With RPBE//r2SCAN+rVV10, we obtain for the reaction Al(HCOO)* + F* + HCOOH(g) → Al(HCOO)2* + HF(g) at a top Al atom (originally bonded to 4 F and 2 O) on amorphous AlOF (in a rebuilt form of the surface, 1.39 nm² cell) (remark: not checked against measurements; a state may be metastable; one site of one small amorphous model) a ligand uptake energy (negative = exothermic) of 0.69 eV.
Calculations on the reaction RuCl2* + PMe3(g) → RuCl2(PMe3)* at the added Ru atom (originally bonded to 3 Ru) on Ru(0001) with a single adatom (surface area of 1.57 nm² per cell) with r2SCAN+rVV10 (remark: not checked against measurements; a state may be metastable; its electronic state is in doubt) yield a ligand uptake energy (negative = exothermic) of -1.86 eV.
With HSE06-D3(BJ)//r2SCAN+rVV10, we obtain for the reaction Ti(HCOO)3* + HCOOH(g) → Ti(HCOO)4* + H* (on O) at a top Ti atom (originally bonded to 5 O) on bare rutile TiO2(110) (1.15 nm² cell) (remark: not checked against measurements; a state may be metastable; sensitive to the slab's thickness) a ligand uptake energy (negative = exothermic) of -0.68 eV.
Calculations on the reaction Hf* + Hhfac(g) → Hf(hfac)* + H* (on O) at a top Hf atom (originally bonded to 5 O) on bare amorphous HfO2 (1.19 nm² cell) with RPBE//r2SCAN+rVV10 (remark: not checked against measurements; one patch of a glass that a learned potential made) yield a ligand uptake energy (negative = exothermic) of -1.66 eV.
Calculations on the reaction Zr* + F* + HNMe2(g) → Zr(NMe2)* + HF(g) at a top Zr atom (originally bonded to 6 F) on β-ZrF4 (100) surface (surface area of 1.54 nm² per cell) with rev-vdW-DF2//r2SCAN+rVV10 (remark: not checked against measurements) yield a ligand uptake energy (negative = exothermic) of 0.64 eV.
With rev-vdW-DF2//r2SCAN+rVV10, we obtain for the reaction Zr(C2H5)3* + F* + Zn(C2H5)2(g) → Zr(C2H5)4* + ZnF(C2H5)(g) at a top Zr atom (originally bonded to already come out onto the surface, 6.4 Å from its site, and has 6 F) on F-terminated m-ZrO2(-111) (18.0 F nm⁻²) (with surface reconstruction, 1.33 nm² surface cell) (remark: not checked against measurements; includes a rearrangement of the surface; the surface has many rebuilt forms, and lower ones may exist; the surface is metastable, as it has a lower form) a ligand uptake energy (negative = exothermic) of 1.48 eV.
With ωB97M-V//r2SCAN+rVV10, we obtain for the reaction Al(NMe3)* + NMe3(g) → Al(NMe3)2* at a top Al atom (originally bonded to 5 F) on 5-coordinate surface site on α-AlF3(01-12) (surface area of 1.92 nm² per cell) (remark: not checked against measurements; a state may be metastable) a ligand uptake energy (negative = exothermic) of 1.24 eV.
With ωB97M-V//r2SCAN+rVV10, we obtain for the reaction Si* + CF3COOH(g) → Si(CF3COO)* + H* (on O) at a top Si atom (originally bonded to 4 O) on amorphous SiO2 with 1.4 free OH per nm² (surface area of 1.45 nm² per cell) (remark: not checked against measurements; one patch of a glass that a learned potential made; the site is in a strained three-membered ring; the surface is metastable, as it has a lower form) a ligand uptake energy (negative = exothermic) of -1.66 eV.
With r2SCAN+rVV10, we obtain for the reaction In(NMe2)2* + F* + Ga(NMe2)3(g) → In(NMe2)3* + GaF(NMe2)2(g) at a top In atom (originally bonded to 6 F) on InF3(01-12) (surface area of 1.17 nm² per cell) (remark: not checked against measurements; a state may be metastable) a ligand uptake energy (negative = exothermic) of 0.24 eV.
Calculations on the reaction Ga* + PMe3(g) → Ga(PMe3)* at a top Ga atom (originally bonded to 5 F) on 5-coordinated surface site of GaF3 (01-12) (surface area of 2.01 nm² per cell) with ωB97M-V//r2SCAN+rVV10 (remark: not checked against measurements) yield a ligand uptake energy (negative = exothermic) of -2.53 eV.
Calculations on the reaction Cu* + Cl* + CH3COOH(g) → Cu(CH3COO)* + HCl(g) at a top Cu atom (originally bonded to 3 Cl) on CuCl(110) (surface area of 1.60 nm² per cell) with r2SCAN+rVV10 (remark: not checked against measurements; the whole slab distorted, so it may not be the real surface) yield a ligand uptake energy (negative = exothermic) of 0.46 eV.
With rev-vdW-DF2//r2SCAN+rVV10, we obtain for the reaction Zr(hfac)2* + F* + Hhfac(g) → Zr(hfac)3* + HF(g) at a top Zr atom (originally bonded to 6 F) on β-ZrF4(100) (1.54 nm² cell) (remark: not checked against measurements; a state may be metastable; crowded by its periodic images) a ligand uptake energy (negative = exothermic) of 0.69 eV.
With HSE06-D3(BJ)//r2SCAN+rVV10, we obtain for the reaction Hf(acac)2* + F* + Sn(acac)2(g) → Hf(acac)3* + SnF(acac)(g) at a top Hf atom (originally bonded to 6 F) on glassy HfF4 (surface area of 1.39 nm² per cell) (remark: not checked against measurements; a state may be metastable; crowded by its periodic images; includes a rearrangement of the surface; one site of one small amorphous model) a ligand uptake energy (negative = exothermic) of 0.18 eV.
Calculations on the reaction Ca* + Hacac(g) → Ca(acac)* + H* (on O) at a top Ca atom (originally bonded to 5 O) on clean CaO(100) (surface area of 1.37 nm² per cell) with RPBE//r2SCAN+rVV10 (remark: not checked against measurements) yield a ligand uptake energy (negative = exothermic) of -1.01 eV.
Calculations on the reaction Al* + F* + SiH4(g) → AlH* + SiH3F(g) at a top Al atom (originally bonded to 3 O and 3 F) on fluorinated α-Al2O3(0001) with 15.3 F/nm² (surface area of 1.37 nm² per cell) with RPBE//r2SCAN+rVV10 (remark: not checked against measurements) yield a ligand uptake energy (negative = exothermic) of 0.71 eV.
With RPBE//r2SCAN+rVV10, we obtain for the reaction Zn(CF3COO)* + F* + CF3COOH(g) → Zn(CF3COO)2* + HF(g) at a top Zn atom (originally bonded to 4 F and 1 O) on fluorinated wurtzite ZnO(10-10) with 11.9 F/nm² (surface area of 1.34 nm² per cell) (remark: not checked against measurements; the surface is metastable, as it has a lower form) a ligand uptake energy (negative = exothermic) of -0.01 eV.
With rev-vdW-DF2//r2SCAN+rVV10, we obtain for the reaction Ni* + PMe3(g) → Ni(PMe3)* at the added Ni atom (originally bonded to 4 Cl) on NiCl2(10-14) plus one NiCl2 unit (surface area of 1.44 nm² per cell) (remark: not checked against measurements; another spin state is close in energy) a ligand uptake energy (negative = exothermic) of -2.18 eV.
With r2SCAN+rVV10, we obtain for the reaction Sn* + F* + CH3OH(g) → Sn(OCH3)* + HF(g) at a top Sn atom (originally bonded to 6 F) on SnF4(001) (surface area of 1.65 nm² per cell) (remark: not checked against measurements) a ligand uptake energy (negative = exothermic) of 0.06 eV.
Calculations on the reaction Ir(acac)* + Hacac(g) → Ir(acac)2* + 0.5 H2(g) at the added Ir atom (originally bonded to 3 Ir) on Ir(111) with an adatom (1.59 nm² cell) with rev-vdW-DF2//r2SCAN+rVV10 (remark: not checked against measurements) yield a ligand uptake energy (negative = exothermic) of -0.97 eV.
With RPBE//r2SCAN+rVV10, we obtain for the reaction In(SCH3)* + CH3SH(g) → In(SCH3)2* + H* (on O) at a top In atom (originally bonded to 5 O) on clean In2O3(111) slab with the bixbyite structure (surface area of 1.78 nm² per cell) (remark: not checked against measurements; a state may be metastable) a ligand uptake energy (negative = exothermic) of -0.39 eV.
Calculations on the reaction Mg* + Hdmae(g) → Mg(dmae)* + H* (on O) (dmae = 2-dimethylaminoethoxide) at a top Mg atom (originally bonded to 5 O) on bare MgO(100) (1.41 nm² cell) with HSE06-D3(BJ)//r2SCAN+rVV10 (remark: not checked against measurements) yield a ligand uptake energy (negative = exothermic) of -1.24 eV.
Calculations on the reaction Co(NH3)* + NH3(g) → Co(NH3)2* at a top Co atom (originally bonded to 5 Cl) on CoCl2(10-14) (surface area of 1.49 nm² per cell) with HSE06-D3(BJ)//r2SCAN+rVV10 (remark: not checked against measurements) yield a ligand uptake energy (negative = exothermic) of -0.73 eV.
With ωB97M-V//r2SCAN+rVV10, we obtain for the reaction Hf* + F* + SiCl4(g) → HfCl* + SiFCl3(g) at a top Hf atom (originally bonded to 6 F) on glassy HfOF2 (surface area of 1.39 nm² per cell) (remark: not checked against measurements; one site of one small amorphous model) a ligand uptake energy (negative = exothermic) of -0.27 eV.
Calculations on the reaction Zr* + CH3OH(g) → Zr(OCH3)* + H* (on O) at a top Zr atom (originally bonded to 6 O) on m-ZrO2(-111), clean surface (surface area of 1.33 nm² per cell) with HSE06-D3(BJ)//r2SCAN+rVV10 (remark: not checked against measurements) yield a ligand uptake energy (negative = exothermic) of -1.63 eV.
Calculations on the reaction Fe(acac)* + Hacac(g) → Fe(acac)2* + H* (on O) at a top Fe atom (originally bonded to 5 O) on bare α-Fe2O3(01-12) (1.35 nm² cell) with rev-vdW-DF2//r2SCAN+rVV10 (remark: not checked against measurements; a state may be metastable; crowded by its periodic images) yield a ligand uptake energy (negative = exothermic) of -0.48 eV.
Calculations on the reaction Y(hfac)* + Hhfac(g) → Y(hfac)2* + H* (on O) at a top Y atom (originally bonded to 5 O) on bare bixbyite Y2O3(111) (1.94 nm² cell) with rev-vdW-DF2//r2SCAN+rVV10 (remark: not checked against measurements; a state may be metastable) yield a ligand uptake energy (negative = exothermic) of -1.96 eV.
With RPBE//r2SCAN+rVV10, we obtain for the reaction MgI* + Cl* + HI(g) → MgI2* + HCl(g) at a top Mg atom (originally bonded to 5 Cl) on MgCl2(10-14) (surface area of 1.56 nm² per cell) (remark: not checked against measurements) a ligand uptake energy (negative = exothermic) of 0.30 eV.
With r2SCAN+rVV10, we obtain for the reaction Mg* + F* + HBr(g) → MgBr* + HF(g) at a top Mg atom (originally bonded to 5 F) on MgF2(110) (surface area of 1.58 nm² per cell) (remark: not checked against measurements; a state may be metastable) a ligand uptake energy (negative = exothermic) of 0.97 eV.
Calculations on the reaction Cu* + CH3OH(g) → Cu(OCH3)* + H* (on O) at a top Cu atom (originally bonded to 1 O) on clean Cu2O(111) (surface area of 1.24 nm² per cell) with rev-vdW-DF2//r2SCAN+rVV10 (remark: not checked against measurements; its electronic state is in doubt) yield a ligand uptake energy (negative = exothermic) of -0.47 eV.
Calculations on the reaction Sc(PMe3)* + PMe3(g) → Sc(PMe3)2* at a top Sc atom (originally bonded to 5 F) on 5-coordinated surface site of ScF3 (100) (surface area of 1.62 nm² per cell) with r2SCAN+rVV10 (remark: not checked against measurements; a state may be metastable; includes a rearrangement of the surface) yield a ligand uptake energy (negative = exothermic) of 0.55 eV.
Calculations on the reaction Ga(CF3COO)* + CF3COOH(g) → Ga(CF3COO)2* + H* (on O) at a top Ga atom (originally bonded to 3 O) on bare β-Ga2O3(010) (1.37 nm² cell) with HSE06-D3(BJ)//r2SCAN+rVV10 (remark: not checked against measurements; a state may be metastable; the surface is metastable, as it has a lower form) yield a ligand uptake energy (negative = exothermic) of -2.96 eV.
Calculations on the reaction Mo(hfac)2* + Hhfac(g) → Mo(hfac)3* + 0.5 H2(g) at the added Mo atom (originally bonded to 4 Mo) on Mo(110) with a single adatom (surface area of 1.75 nm² per cell) with rev-vdW-DF2//r2SCAN+rVV10 (remark: not checked against measurements; a state may be metastable; crowded by its periodic images; its electronic state is in doubt) yield a ligand uptake energy (negative = exothermic) of -2.55 eV.